Simulation summary

[revPBE] ZrTiH4 (C2/m) (remark: doubtful: it includes the strain energy of another functional's geometry): ΔH_f = -0.4 eV/atom
[PBE+D3(BJ)] WMoS3Se (P3m1), -1.5% biaxial strain in the (0001) plane: E(ε) − E(0) = 7.142 meV/atom, mean in-plane normal stress in the tension-positive convention = -4.369 GPa
[PBE] RuPd2NiSi4 (Pm), +2.4% uniaxial strain along [100]: density of states within about 0.2 eV of the Fermi energy = 0.234 states/eV per atom, E(ε) − E(0) = 3.857 meV/atom, tension-positive uniaxial stress = 3.791 GPa
[PBE] TaNbN (Cm), -0.8% uniaxial strain along [100]: density of states within about 0.2 eV of the Fermi energy = 0.376 states/eV per atom, E(ε) − E(0) = 0.931 meV/atom, tension-positive uniaxial stress = -2.691 GPa
[PET-MAD-S 1.6 (machine-learned potential)] β-Ti3Au (remark: without LO-TO splitting): top zone-centre optical mode = 299 cm-1
[GFN1-xTB (tight binding)] Co2NiSi6 (P-3m1), -2.4% biaxial strain in the (0001) plane: E(ε) − E(0) = 12.84 meV/atom, mean in-plane normal stress in the tension-positive convention = -5.895 GPa
[PBE] beta-HGaO2 (Pmn21): Voigt–Reuss–Hill shear modulus = 84.61 GPa, Young's modulus (Voigt–Reuss–Hill average) = 207.5 GPa, ν (Hill average) = 0.226, longitudinal sound speed in the polycrystalline material = 6.795 km/s, S-wave velocity of the polycrystalline material = 4.043 km/s
[PBE] In2Ag3Sn2 (C2/m): min. Ag–1NN distance = 2.930 Å, longest center-to-vertex distance in the Ag coordination polyhedron = 2.986 Å